Calculated properties

Within DFT-r2SCAN, Zn2Sn3O8 (zinc tin oxide) (C2/m, no. 12) is found to have a formation energy from the elements of -1.7 eV/atom.

Within DFT-r2SCAN, Zr7MnCo12ZnInSn6 (R3m) is found to have a formation energy from the elements of -0.3 eV/atom.

the Hf-Ta-V compound Hf2Ta4V7 (R-3m, no. 166) was studied in DFT-r2SCAN, where its formation energy from the elements equals 0.0 eV/atom.

tungsten tetraboride (WB4) (P63/mmc, no. 194) was studied in DFT-r2SCAN, where its formation energy from the elements equals -0.2 eV/atom.

Ti3Nb3W2O16 (titanium niobium tungsten oxide) (C2, no. 5) was studied in optB86b-vdW, where its formation energy from the elements equals -2.7 eV/atom.

LiTl2CrF6 (lithium thallium chromium fluoride) (R-3m, no. 166) was studied in DFT-r2SCAN, where its formation energy from the elements equals -2.7 eV/atom.

the Ru-Cu-Zn compound RuCuZn4 (Amm2, no. 38) was studied in DFT-r2SCAN, where its formation energy from the elements equals 0.0 eV/atom.

Within DFT-r2SCAN, the Sc-Ti-Ru compound ScTi2Ru3 (Cmmm, no. 65) is found to have a formation energy from the elements of -0.8 eV/atom.

Cu2PdO2 (copper palladium oxide) (P2/m, no. 10) was studied in r2SCAN+U, where its formation energy from the elements equals -0.5 eV/atom.

ordered Ba0.5Ca0.5NiH3 (Fm-3m, no. 225) was studied in DFT-PBEsol, where its formation energy from the elements equals -0.4 eV/atom.

Ca2MgC3O9 (P212121, no. 19) was studied in DFT-r2SCAN, where its formation energy from the elements equals -2.3 eV/atom.

Sr3Fe2O5Cl2 (I4/mmm) was studied in r2SCAN+U, where its formation energy from the elements equals -2.6 eV/atom.